{"compound": "SrAgCu", "system": "(11-20) film, about 11 Å thick, with Pd for the outermost Ag", "method": "PBEsol", "mean NN distance [Å]": 2.705, "vertical distance between the top and bottom atoms [Å]": 8.772, "distance from a substituted site to the nearest host atom in the film [Å]": 2.447}
{"compound": "Co2Ni2InSb", "space_group": "P-6m2", "system": "(11-20) facet, thickness t = 8.5 Å", "method": "PBEsol", "remark": "not the ground state", "mean NN distance [Å]": 2.495, "distance between the top and bottom atomic planes of the slab [Å]": 7.362, "smallest interatomic separation [Å]": 2.426}